Simulation summary

We ran r2SCAN on Ni3Ir [Pmm2] (remark: doubtful: it includes the strain energy of another functional's geometry) and found that its E<sub>f</sub> is 0.05 eV per atom.
When GeSi<sub>3</sub>O<sub>8</sub> [C2, No. 5] is calculated with TPSS (remark: doubtful: it includes the strain energy of another functional's geometry), the E<sub>f</sub> is -2.54 eV per atom.
We ran PET-OMAD-S (machine-learned potential) on Mg<sub>6</sub>WSeO<sub>12</sub> [R-3, No. 148] and found that its c<sub>44</sub> is 79.51 GPa, its Poisson's ratio from the Hill-averaged bulk and shear moduli is 0.272, its polycrystalline longitudinal sound velocity is 7.127 km s⁻¹, its S-wave velocity of the polycrystalline material is 3.989 km s⁻¹ and its Debye temperature Θ<sub>D</sub> from the average sound velocity is 602.8 K.
When GdPdPb2 [Cmcm] is calculated with PBE+U, the magnetization M is 0.00 μ_B/atom.
When WMoSe<sub>2</sub>Te<sub>2</sub> [P-6m2, No. 187] is calculated with B3PW91, the computed minimum direct energy gap is 1.151 eV.
When calcite-type manganese(II) carbonate is calculated with LDA (remark: not the ground state), the magnetization M is 1.00 μ_B/atom.
When R8 Si is calculated with spline MEAM (force field) (remark: doubtful: this method may have relaxed the cell to another structure than the given one), the VRH shear modulus G is 108.1 GPa, the modulus of elasticity (Hill average) is 277.3 GPa, the energy relative to the diamond cubic phase is 75.50 meV per atom, the Poisson's ratio from the Hill-averaged bulk and shear moduli is 0.283, the Vickers hardness predicted by an empirical model is 16.32 GPa and the polycrystalline longitudinal sound velocity is 11.42 km s⁻¹. When Si (Fd-3m) is measured, the Poisson's ratio is 0.22 (298 K), the Vickers hardness is 11.7 GPa (175 g load) and the longitudinal speed of sound is 8.43 km/s (approximate, anisotropic). When Si (diamond cubic, Fd-3m) is measured, the Young's modulus is 179 GPa (298 K). When Si (diamond, Fd-3m) is measured, the shear modulus is 67 GPa (298 K, in the (111) plane).
We ran PBEsol on a freestanding sheet of ZrMo<sub>2</sub>O<sub>8</sub> and found that its E<sub>vac</sub> − E<sub>VBM</sub> is 8.83 eV.
When LaYO<sub>3</sub> [P3m1, No. 156] (-1.5% uniaxial strain along [1-100]) is calculated with PBE, the strain-induced change in total energy is 0.356 meV per atom and the stress along the uniaxial loading direction (positive for tension) is -0.609 GPa.
When HgZn4Se4Te [Imm2] (-2.4% biaxial strain in the (001) plane) is calculated with PBE, the lattice parameter a is 4.088 Å, the lattice parameter b is 4.089 Å, the c is 30.57 Å, the mass density is 5.885 g cm⁻³, the average nearest-neighbor distance ⟨d<sub>NN</sub>⟩ is 2.520 Å and the min. Te–1NN distance is 2.624 Å.
We ran PBEsol on Mg<sub>2</sub>BiCl [R3m, No. 160] and found that its mass density is 4.617 g cm⁻³, its average nearest-neighbor distance ⟨d<sub>NN</sub>⟩ is 2.648 Å, its lattice parameter a is 4.862 Å, its c is 15.44 Å and its average nearest-neighbor distance at the 4-coordinate Bi site is 2.849 Å.
When TiMoS<sub>4</sub> [Pm, No. 6] is calculated with GFN1-xTB (tight binding), the mean density of states in a window of roughly ±0.2 eV centred on E<sub>F</sub> is 0.621 states/eV per atom, the VRH shear modulus G is 18.31 GPa, the modulus of elasticity (Hill average) is 48.96 GPa and the Poisson's ratio from the Hill-averaged bulk and shear moduli is 0.337.
When Mn<sub>2</sub>STe [R-3m, No. 166] (+1.2% uniaxial strain along [0001]) is calculated with PBEsol (remark: doubtful), the mean density of states in a window of roughly ±0.2 eV centred on E<sub>F</sub> is 0.270 states/eV per atom.
When SbNbS<sub>4</sub> [P-6m2, No. 187] is calculated with PBE+D3(BJ), the lattice parameter a is 3.409 Å, the c is 12.02 Å, the mass density is 4.708 g cm⁻³ and the average nearest-neighbor distance ⟨d<sub>NN</sub>⟩ is 2.560 Å.
We ran LDA on SnHgSeTe [R3m, No. 160] and found that its cell volume per atom is 26.4 Å^3/atom.
We ran LDA on SnGeSeTe [Pm, No. 6] (remark: doubtful: it includes the strain energy of another functional's geometry) and found that its E<sub>f</sub> is -0.17 eV per atom.
We ran SCAN on GeSb<sub>2</sub>Se<sub>2</sub>Te<sub>2</sub> [I-4m2, No. 119] (remark: doubtful: it includes the strain energy of another functional's geometry) and found that its E<sub>f</sub> is -0.04 eV per atom.
When PdNiAuZn [P4<sub>2</sub>22, No. 93] is calculated with PBE, the cell volume per atom is 14.3 Å^3/atom.
We ran GW (G₀W₀@PBE) on TaVO<sub>5</sub> [Pm, No. 6] (at 4.5 GPa) and found that its computed minimum direct energy gap is 2.799 eV.
When AlB<sub>6</sub>N<sub>4</sub>P<sub>3</sub> [Cm, No. 8] is calculated with PET-MAD-S 1.6 (machine-learned potential) (remark: doubtful: it relaxed to a cell whose proportions differ from the given one's by over 8%), the frequency of the lowest Γ-point optical mode (negative values denote imaginary frequencies) is 112.6 cm⁻¹.
We ran LDA on NiAs-type MnTe (-3% uniaxial strain along [0001]) and found that its average Fermi velocity is 2.948 10⁵ m/s and its maximum site-projected spin moment is 3.712 μ_B. As measured, unstrained MnTe (NiAs type, P63/mmc) has an ordered moment of 5 μB (for Mn).
We ran optB88-vdW on L12 Ni<sub>3</sub>Fe [Pm-3m, No. 221] and found that its magnetization M is 1.18 μ_B/atom. Experiment gives it a saturation moment per atom of 1.22 μB (single crystal, 300 K, atomically ordered, volume magnetization).
When KMn<sub>4</sub>O<sub>8</sub> [C2/m, No. 12] is calculated with r2SCAN, the maximum site-projected spin moment is 3.740 μ_B.
We ran r2SCAN on ScInGe [F-43m, No. 216] and found that its computed E<sub>g</sub> is 0.00 eV.